Calculated properties

the reaction CH2OH* → CHOH* + H* on Ru(0001) precovered with 3.9 O per nm² (1.02 nm² cell) was studied in r2SCAN+rVV10//rev-vdW-DF2 (remark: not checked against measurements), where its reaction energy relative to isolated adsorbed species, without coadsorbate interactions equals -0.19 eV.

V2H (space group C2/m) was studied in r2SCAN+rVV10//rev-vdW-DF2 (remark: not checked against measurements), where its Gibbs energy of formation, harmonic approximation, 200 °C, H2 pressure 1 bar, from solid V equals -0.083 eV atom⁻¹, its Gibbs energy of formation, harmonic approximation, 300 °C, H2 pressure 1 bar, from solid V equals -0.060 eV atom⁻¹ and its Gibbs energy of formation, harmonic approximation, 400 °C, H2 pressure 1 bar, from solid V equals -0.037 eV atom⁻¹.

Within HSE06 on r2SCAN geometries, an O atom (bonded to 2 In and 2 Zn at 1.97 to 2.16 Å) in amorphous InGaZnO4 (cooled at 3 K/ps) (defect-free, quenched sample 4) (remark: such values missed their lab check; a learned potential made the glass) is found to have a ¹⁷O quadrupole coupling constant (C_Q) of -1.58 MHz.

Within a mean-field microkinetic model on rev-vdW-DF2 (worse than guessing on published processes), thermal ALD of Mo on Mo(110) from MoO2(acac)2, then O2, then NH3 (doses: 10 Pa for 2 s then 100 Pa for 10 s then 100 Pa for 10 s, with 5 s purges, acac: acetylacetonate) (remark: this model missed its lab check; the model has no sink for the precursor's carbon, so any that stays limits growth; saturation is unsure, as dense layers rebuild the surface; no growth of Mo, with solid MoO2 favoured; that may be false, as this functional puts deposition too far uphill) is found to have a net Mo loading per cycle at T = 100 °C of 0.00 atoms/nm², a net Mo loading per cycle at T = 200 °C of 0.00 atoms/nm², a net Mo loading per cycle at T = 300 °C of 0.00 atoms/nm² and a net Mo loading per cycle at T = 400 °C of 0.00 atoms/nm².

A P_Al center in α-Al2O3 (charge -3, spin 1/2, about C1 symmetry, nucleus: P with 2 O at 1.87 to 1.94 Å, part of the defect and with the most spin) was studied in HSE06 (remark: this charge is never the stable one; the isotropic part lacks core polarization), where its ³¹P A-tensor principal component of least magnitude equals -203 MHz, its ³¹P principal hyperfine coupling constant (intermediate in magnitude) equals -207 MHz and its ³¹P HFC A_zz (principal value of largest magnitude) equals 580 MHz.

Within HSE06 on r2SCAN geometries, an O atom (bonded to 3 Ga; 3.54 Å from the defect) at interstitial H (charge -1; as H on metal; nearest metals Ga at 1.5 Å, Ga at 2.9 Å, Ga at 2.9 Å, Ga at 3.0 Å and Ga at 3.3 Å) in glassy Ga2O3 (remark: such values missed their lab check; a learned potential made the glass; usually not the lowest form at this charge) is found to have a ¹⁷O quadrupole coupling constant (C_Q) of 6.11 MHz.

Within r2SCAN, a Ga atom (bonded to 5 O; 3.08 Å from the defect) at an O vacancy holding one H (charge -1; as H on metal; the missing O was bonded to 2 In and 1 Ga; nearest metals Ga at 1.5 Å, In at 2.0 Å, In at 2.4 Å, Ga at 3.0 Å and Ga at 3.4 Å) in a-InGaO (In:Ga = 1:2) (remark: not checked against measurements; a learned potential made the glass; metals trap two of the electrons, and in HSE06 such forms are almost never as stable as charge +1; without the cell's charged background, about 0.2 eV higher per unit of positive charge; with the core hole its sign may differ) is found to have an initial-state ΔBE(Ga 1s) vs. the Ga mean in the defect-free film of 0.14 eV and an initial-state Ga 1s core-level binding energy shift relative to the same atom in the defect-free structure of -0.02 eV.

A Zn atom (with a share of the trapped electrons; neighbours O at 1.89, 2.02 and 2.06 Å; nearest metal Ga at 2.35 Å; 2.35 Å from the defect) at interstitial H (charge -1; as a hydroxyl; nearest metals Zn at 2.3 Å, In at 2.6 Å, Ga at 2.7 Å, In at 2.8 Å and Ga at 2.8 Å) in non-crystalline In–Ga–Zn oxide with [In]:[Ga]:[Zn] = 1:1:4 was studied in LAK on r2SCAN geometries (remark: such values missed their lab check; a learned potential made the glass; it may ionize in a larger cell; metals trap two of the electrons, and in HSE06 such forms are almost never as stable as charge +1), where its nuclear quadrupole coupling constant C_Q of ⁶⁷Zn equals -29.2 MHz and its electric field gradient asymmetry parameter equals 0.32.